Task: estimate the DFT (r2SCAN) result for half-Heusler LaPtBi (F-43m).
Answer: shear modulus G 35 GPa and Young's modulus (Y) 93 GPa

Q: What does hybrid DFT (HSE06) give for Sr3Ga2O6 (R-3c)?
A: The calculated E_g is 4.76 eV.